Simulation summary

[r2SCAN] an O vacancy with 2 N in place of 2 O beside it near the interface of amorphous HfO2 on amorphous InGaZn4O7, 0.6 Å into the amorphous InGaZn4O7 from interface 1 (remark: one site in one model; one charge is only metastable; includes a wider rearrangement of the stack; the same calculation in HSE06 missed its lab check): (0/-2) charge transition level above the VBM of amorphous InGaZn₄O₇ = 2.80 eV
[HSE06] near-interface oxygen vacancy in a-Al₂O₃/a-InGaZn₄O₇, layer: amorphous Al₂O₃, distance from interface 1: 4.1 Å, bonded atoms: 3 Al (remark: one site in one model; one charge is only metastable; the defect moves or rebonds away from this site; not converged with the cell's size; a lower structure may be missing; this method missed its lab check): (+2/+1) charge transition level above the VBM of amorphous InGaZn₄O₇ = 4.71 eV, (+2/+1) charge transition level below the CBM of amorphous InGaZn₄O₇ = -2.24 eV, (+2/+1) charge transition level above the VBM of amorphous Al₂O₃ = 4.79 eV, (+2/+1) charge transition level below the CBM of amorphous Al₂O₃ = 0.64 eV, (+2/0) charge transition level above the VBM of amorphous InGaZn₄O₇ = 3.81 eV, (+2/0) charge transition level below the CBM of amorphous InGaZn₄O₇ = -1.33 eV